Calculated properties

compound & space group & case & method & remark & result \\
\hline
a-In-Ga-O (cation ratio In:Ga = 1:1) & - & O atom (bonded to 3 Ga; 2.69 Å from the defect) at an O vacancy holding one H (charge -1; as H on metal; the missing O was bonded to 1 In and 2 Ga; nearest metals Ga at 1.9 Å, Ga at 2.0 Å, In at 2.2 Å, In at 3.1 Å and Ga at 3.2 Å) & HSE06 on r2SCAN geometries & such values missed their lab check; a learned potential made the glass; it may ionize in a larger cell; metals trap two of the electrons, and in HSE06 such forms are almost never as stable as charge +1 & quadrupole coupling C_Q of ¹⁷O 6.07 MHz \\
gas-phase reaction Ti(OtBu)4 + H2S → Ti(OtBu)3(SH) + tBuOH & - & - & r2SCAN-D4//PBE0-D3(BJ) & not checked against measurements & reaction enthalpy at 298 K 34.0 kJ/mol \\
the gas-phase silylation TiF4 + SiH2Cl2 → Ti(SiHCl2)F3 + HF & - & - & transition-state theory with Eckart tunneling on ωB97M-V//ωB97X-D3(BJ) & not checked against measurements & log10 of the rate constant in cm³ molecule⁻¹ s⁻¹ (100 °C, high-pressure limit) -44.5; log10 of the rate constant in cm³ molecule⁻¹ s⁻¹ (200 °C, high-pressure limit) -38.0; log10 of the rate constant in cm³ molecule⁻¹ s⁻¹ (300 °C, high-pressure limit) -33.7; log10 of the rate constant in cm³ molecule⁻¹ s⁻¹ (400 °C, high-pressure limit) -30.7 \\
Si(100)-(2×1):H with one H on each dimer atom & - & etch step (*Ge)2(*SiH)SiF + HF(g) → (*Ge)2SiF2 + *SiH2 (HF breaking the Si-Si dimer bond; Ge in place of two of the site's Si neighbours), 1.18 nm² supercell & ωB97M-V//r2SCAN+rVV10 with a CCSD(T) cluster correction & r2SCAN+rVV10 missed its lab check on barriers & activation barrier (from the adsorbed state) 1.76 eV; transition-state energy (relative to the separated reactants) 1.42 eV; reverse barrier 2.99 eV \\
bare TiN(100) surface & - & surface Ti atom (bonded to 5 N, and to Cl of the adsorbate; 0.1 Å above the adsorbate-free surface's top heavy atom) beside adsorbed atomic Cl, 0.86 nm⁻² coverage & r2SCAN ΔSCF on r2SCAN+rVV10 geometries & its lab check passed, but had no case like this & core-level Ti 2p3/2 binding-energy shift (relative to the substrate's own line) 0.53 eV; initial-state part of the Ti 2p3/2 shift (relative to the substrate's own line) 0.63 eV; final-state (screening) part of the Ti 2p3/2 shift (relative to the substrate's own line) -0.10 eV \\
amorphous InGaZnO4 (cooled at 3 K/ps) & - & Ga atom (bonded to 4 O; 2.37 Å from the defect) at interstitial H (charge +1; as a hydroxyl; nearest metals Ga at 2.3 Å, Ga at 2.4 Å, In at 2.6 Å, Ga at 3.0 Å and Ga at 3.0 Å) & DFT (r2SCAN) & such values missed their lab check; a learned potential made the glass & quadrupole coupling C_Q of ⁷¹Ga -28.8 MHz; field-gradient asymmetry η 0.47 \\
the reaction RhCp(CO)2* → Rh(CO)2* + (Cp)* on Rh(211) & - & - & RPBE//rev-vdW-DF2 & this method puts whole depositions too far uphill; a bond is so stretched that an adsorbate may be little more than its pieces & reaction energy (each species adsorbed separately) -0.25 eV \\
methylated amorphous SiO2 (a model of SiOCH), with 2.8 Si-CH3 and 1.4 OH per nm² & - & reaction O-H* + Mo(PhEt)2 → O-Mo(PhEt)(PhEt·H)* (Mo(PhEt)2 = bis(ethylbenzene)molybdenum), 1.45 nm² cell & r2SCAN+rVV10 & one patch of a glass that a learned potential made; the slab may have a lower form & length of the new H-C bond in the product 1.09 Å; length of the new Mo-O bond in the product 2.11 Å \\
amorphous Al2O3 surface at a coverage of 7.2 F atoms per nm² & - & Si atom (bonded to N and 3 C) of intact adsorbed SiMe3(NMe2), 0.90 nm⁻² coverage & HSE06 ΔSCF on r2SCAN+rVV10 geometries & its lab check passed, but had no case like this; one small patch, and a learned potential made the glass; the surface is metastable, as it has a lower form; a bond of the surface opens & core-level Si 2p3/2 binding energy (from the vacuum level of the adsorbate-free surface, calibrated to one measured line) 107.40 eV \\
a-In-Ga-O (cation ratio In:Ga = 2:1) & - & O atom (bonded to 3 In at 2.00 to 2.10 Å), defect-free, melt-quenched sample 2 & LAK on r2SCAN geometries & such values missed their lab check; a learned potential made the glass & quadrupole coupling C_Q of ¹⁷O 5.16 MHz \\
a-InGaZnO (In:Ga:Zn = 2:2:1) & - & Ga atom (bonded to 4 O at 1.84 to 1.88 Å), defect-free, melt-quenched sample 6 & LAK on r2SCAN geometries & such values missed their lab check; a learned potential made the glass & quadrupole coupling C_Q of ⁷¹Ga 15.4 MHz \\
H-terminated Si0.5Ge0.5(100)-(2×1) with one H per dimer atom & - & etch step (*Si)2SiF2 + HF(g) + H2O(g) → (*Si)SiF3 + *SiH + H2O(g) (HF breaking the Si-Si back bond, with H2O as the proton's relay; once the site has reacted with 1 HF), scission of the 2.35 Å bond at the Si center initially coordinated by F (1.60 Å), F (1.61 Å), Si (2.34 Å) and Si (2.35 Å), 1.22 nm² cell & HSE06-D3(BJ)//r2SCAN+rVV10 & r2SCAN+rVV10 missed its lab check on barriers; one random arrangement of the alloy & activation barrier (from the adsorbed state) 1.38 eV; transition-state energy (relative to the separated reactants) 0.61 eV; reverse barrier (from the adsorbed products) 1.80 eV \\
*CH3N(CH3)CH2CH2NCH3 → *CH3N(CH3)CH2CHNCH3 + *H on CoSi2(111) (Si-terminated) & - & - & RPBE//rev-vdW-DF2 & - & activation barrier from the adsorbed reactant 1.02 eV \\
tetragonal (P42/nmc) HfO2 with Y on 6.25% of the cation sites and Nb on 6.25% of the cation sites & - & stress-free, one quasi-random Hf28Y2Nb2O64 cell & DFT-LDA & the same calculation in r2SCAN+rVV10 missed its lab check & energy relative to the polar Pca21 phase 43.3 meV per formula unit \\
freestanding HfO2 membrane with (101) faces and 6 cation layers, derived from the tetragonal P42/nmc polymorph & - & indexed on a 3.6 × 3.6 × 5.2 Å cell, bare, doped with 1 La for Hf and 1 interstitial H per 45 Å² cell, dopants in the second cation layer & r2SCAN+rVV10 & not checked against measurements; the doped film is only metastable & mean effective coordination number of La 7.8; mean bond length of La 2.448 Å; mean Bader charge of La 2.16 e; shortest distance from La to H 3.60 Å; mean change in the bond vectors far from the dopants 0.03 Å \\
zinc-blende InP & F-43m & indium–phosphorus divacancy (V_In–V_P), charge -2, atom: In with 4 P at 2.52 to 2.59 Å, 4.0 Å from the defect & HSE06 ΔSCF on r2SCAN geometries & such values missed their lab check, which had only other elements; one k-point can split like atoms by about 0.3 eV & core-level In 3d binding-energy shift (relative to the perfect crystal) -0.74 eV \\